Simulation summary

| Compound | Space group | Method | Calculated band gap [eV] |
|---|---|---|---|
| rhombohedral BeCd2ZnTe4 | #160 | hybrid DFT (HSE06) | 1.90 |